formula, case, functional, remark, result
monoclinic HfO2(-111) fluorinated to 18.3 F atoms/nm², "Cl atom (bonded to Mo; one of 4 alike) of intact adsorbed MoOCl4, coverage 0.76 per nm²", PBEsol ΔSCF on r2SCAN+rVV10 geometries, "not checked against measurements; the surface is metastable, as it has a lower form", core-level Cl 2p3/2 binding-energy shift (relative to Cl bonded to Mo in gaseous MoOCl4) -1.21 eV
α-cristobalite SiO2(101) slab with single (Q3) silanols at a coverage of 4.9 nm⁻², "Cl atom (bonded to Ga; accepting 2 H bonds from O) of intact adsorbed GaMe2Cl, coverage 0.61 per nm²", PBEsol ΔSCF on r2SCAN+rVV10 geometries, not checked against measurements, core-level Cl 2p3/2 binding-energy shift (relative to Cl bonded to Ga in gaseous GaMe2Cl) -0.57 eV
bare Ti(0001) surface, "Cl atom (in Cl4Mo; bonded to Mo, and to 2 Ti of the surface) of the adsorbed product of the step MoCl5 → MoCl4* + Cl*, coverage 0.84 per nm²", PBEsol ΔSCF on r2SCAN+rVV10 geometries, not checked against measurements; the product may have lower forms, "core-level Cl 2p3/2 binding-energy shift (relative to Cl bonded to H in gaseous HCl, after adding the adsorbate-free surface's work function) -3.13 eV"
"(0001) face of wurtzite-structure ZnO after hydroxylation, carrying 5.6 OH bridges per nm²", "Cl atom (in AlCl2; bonded to Al) of reacted AlCl3 (split into AlCl2 (on O and Zn) and Cl (on Zn)), coverage 0.92 per nm²", r2SCAN ΔSCF on r2SCAN+rVV10 geometries, not checked against measurements; the slab has an unscreened polarization field; other products may be lower, core-level Cl 2p3/2 binding-energy shift (relative to Cl bonded to Al in gaseous AlCl3) -4.06 eV; initial-state part of the Cl 2p3/2 shift (relative to Cl bonded to Al in gaseous AlCl3) -3.10 eV; final-state (screening) part of the Cl 2p3/2 shift (relative to Cl bonded to Al in gaseous AlCl3) -0.96 eV
pristine AlN (10-10) facet, "Cl atom (in Cl3Si; bonded to Si, and to Al of the surface; Cl-Si 2.14 Å, Cl-surface Al 2.42 Å) of the adsorbed product of the step Si2Cl6 → SiCl3* + SiCl3* (SiCl3 = trichlorosilyl), coverage 1.08 per nm²", HSE06 ΔSCF on r2SCAN+rVV10 geometries, not checked against measurements; the product may have lower forms, core-level Cl 2p3/2 binding-energy shift (relative to Cl bonded to Si in gaseous Si2Cl6) -0.72 eV
clean bixbyite In2O3(111) surface, "Cl atom (bonded to 2 In of the surface) of reacted SiHCl3 (split into Cl2HSi (on O) and Cl (on In)), coverage 0.56 per nm²", HSE06 ΔSCF on r2SCAN+rVV10 geometries, not checked against measurements; other products may be lower, core-level Cl 2p3/2 binding-energy shift (relative to Cl bonded to Si in gaseous SiHCl3) -3.26 eV
bare W(110) surface, "Cl atom (in Cl3Ti; bonded to Ti) of the adsorbed product of the step TiCl4 → TiCl3* + Cl*, coverage 0.88 per nm²", r2SCAN ΔSCF on r2SCAN+rVV10 geometries, not checked against measurements; the product may have lower forms, "core-level Cl 2p3/2 binding-energy shift (relative to Cl bonded to Ti in gaseous TiCl4, after adding the adsorbate-free surface's work function) -2.81 eV; initial-state part of the Cl 2p3/2 shift (relative to Cl bonded to Ti in gaseous TiCl4, after adding the adsorbate-free surface's work function) -0.80 eV; final-state (screening) part of the Cl 2p3/2 shift (relative to Cl bonded to Ti in gaseous TiCl4, after adding the adsorbate-free surface's work function) -2.01 eV"
bare CoSi2(111) slab whose topmost trilayer is Si–Co–Si, "Cl atom (bonded to Si and Co of the surface) of reacted WOCl4 (split into Cl2OW (on Co and Si), Cl (on Si) and Cl (on Co and Si)), coverage 0.91 per nm²", PBEsol ΔSCF on r2SCAN+rVV10 geometries, not checked against measurements; other products may be lower, "core-level Cl 2p3/2 binding-energy shift (relative to Cl bonded to W in gaseous WOCl4, after adding the adsorbate-free surface's work function) -2.03 eV"